According to r²SCAN+rVV10 with HSE06 band edges, a Pmc2_1 AlGaN2(100) [wurtzite (11-20)]/I4_1/a CaWO4(001) stack has a hole barrier from AlGaN2 into CaWO4 of 1.74 eV and an electron barrier from CaWO4 into AlGaN2 of 0.54 eV. According to r²SCAN+rVV10 with HSE06 band edges, P-43m Cu3VSe4(110) on P-4m2 Ga2AsP(112) [zincblende (110)] has a hole barrier from Cu3VSe4 into Ga2AsP of -0.02 eV and an electron barrier from Ga2AsP into Cu3VSe4 of -0.08 eV.